Task: estimate the HISS result for Au on the Ti site (Au_Ti) in rutile O2Ti (magnetic moment 1 μB in charge state 0 and 0 μB in charge state -1, metastable configuration in charge states 0 and -1) (remark: one charge is never the lowest (negative U); depends on the cell's size; a lower state was found; such values missed their lab check).
Answer: vertical emission energy for radiative capture of an electron by the defect in charge state 0 1.04 eV and vertical excitation energy from the defect level to the CBM, initial charge state -1 3.04 eV

Task: estimate the optB88-vdW//rev-vdW-DF2 result for atomic H adsorbed on Al-terminated θ-CuAl2(001) precovered with 3.8 (Cp) per nm² (surface cell area 1.83 nm²) (remark: the same calculation in rev-vdW-DF2 missed its lab check on clean surfaces; the surface itself rearranges; the search may have missed a lower arrangement of the layer; the clean surface's cell may differ in width).
Answer: ΔE_ads relative to the clean surface (positive = weaker adsorption) -0.12 eV

Q: What does PBEsol on r2SCAN geometries give for W on the Si site (W_Si) in nickel silicide NiSi2 (space group #225) (remark: not checked against measurements)?
A: The dissolution energy of W with elemental bulk W and Si as reference states is 1.82 eV.

Task: estimate the r2SCAN+rVV10 result for the reaction Si-Si + HBr → Si-Br + H-Si of one molecule with one Si-Si bond in amorphous H12Si108 (a-Si:H, 10 at.% H) (at one 2.31 Å bond picked as typical, with the attacked Si bonded to 4 Si, and the leaving Si to 4 Si at angles of 100°, 103° and 109° to the bond, in the product) (remark: a learned potential made the glass; other bonds change too; the molecule splits at another bond first; the attacked bond doesn't fully break).
Answer: net charge on the attacked Si by Bader partitioning 0.40 e, Bader charge of the leaving silicon -0.12 e, AIM charge on the bromine atom from the reactant molecule -0.59 e and q_Bader(transferred H) -0.73 e

Q: What does RPBE-D3//r2SCAN+rVV10 give for EtSH adsorbed on GaN(0001), with H on three in four of the top Ga atoms (intact molecule, surface coverage 0.95 nm^-2) (remark: not checked against measurements; the slab has an unscreened polarization field)?
A: The adsorption energy (negative if bound) is -1.29 eV.

Q: What does HISS + one-dimensional multiphonon theory with HSE06 coupling give for the Ag-vacancy pair (Ag_Zn–V_Zn) in wurtzite OZn (space group #186) (μ_tot(q = -1) = 0 μB, μ_tot(q = -2) = 1 μB) (remark: a lower electronic state was found; such values missed their lab check badly, and real capture can be far faster)?
A: The electron capture cross-section σn at 300 K via direct multiphonon emission, defect charge q = -1 before capture is 1.5e-21 cm².

Q: What does RPBE give for BP (space group #216) (under uniaxial tension along [100], all other stress components relaxed) (remark: not checked against measurements; in r2SCAN an instability sets in before the peak)?
A: The nominal tensile strain at the stress maximum is 35 %.

Q: What does HSE06 hybrid DFT give for W on the Ga site (W_Ga) in β-Ga2O3 (space group #12) (charge 0, spin 3/2, on the Ga site with 6 O at a mean 2.00 Å, about Cs symmetry, nucleus: Ga with 6 O at 1.92 to 2.08 Å, 3.1 Å from the atom with the most spin, mean of 2 alike)?
A: The ⁶⁹Ga quadrupolar coupling constant CQ is -8.08 MHz, the electric field gradient asymmetry parameter is 0.61, the site spin magnetisation (Voronoi-cell integration) is 0.013 electrons, the s-orbital spin population in the atom's PAW sphere is 0.011 electrons, the p-projected spin magnetization within the atom's PAW sphere is 0.002 electrons and the d contribution to the site's PAW-sphere spin magnetisation is 0.001 electrons.

Q: What does HSE06 hybrid DFT give for Mn on the Mo site (Mn_Mo) in 3R-MoS2 (space group #160) (chemical potentials referenced to the elemental phases) (remark: a hybrid suits this metal reservoir poorly; not checked against measurements)?
A: The defect formation energy of the 0 charge state for EF at the valence band edge is 2.62 eV, the defect formation energy of the -1 charge state for EF at the valence band edge is 3.19 eV and the defect formation energy of the -2 charge state for EF at the valence band edge is 4.27 eV.

Q: What does HISS + transition-state theory with r2SCAN prefactors give for H interstitial in 3:1:2 (In:Hf:Zn) amorphous In-Hf-Zn oxide (sample average) (remark: a learned potential made the glass; the activation energy is too high, to judge by measurements on In-Ga-Zn oxides)?
A: The activation energy of the defect diffusion coefficient, charge +1, 100–400 °C is 1.31 eV.

Q: What does HSE06 hybrid DFT give for N on O's site next to Zn on In's site in bixbyite In2O3 (space group Ia-3) (charge +3, spin 1/2, on the In site with 6 O at a mean 2.19 Å, about C1 symmetry, nucleus: O with 1 N at 1.33 Å and 2 In at 2.29 to 2.31 Å, 1.33 Å from the atom with the most spin, mean of 2 alike)?
A: The smallest-magnitude principal value of the ¹⁷O hyperfine tensor is 10.1 MHz, the intermediate-magnitude principal value of the ¹⁷O hyperfine tensor is 12.6 MHz, the ¹⁷O A-tensor eigenvalue of largest magnitude is -73.7 MHz and the core-polarization contribution to the ¹⁷O isotropic hyperfine coupling constant is 21.6 MHz.

Q: What does DD-r2SCAN give for C on La's site in hexagonal La2O3 (space group P-3m1) (net spin 2 μB at charge -3 and 1 μB at charge -4) (remark: the same atoms are lower as another defect)?
A: The mass-weighted displacement ΔQ between charge states -3 and -4 is 3.24 amu^½ Å and the peak atomic displacement for the -3/-4 charge-state pair is 0.16 Å.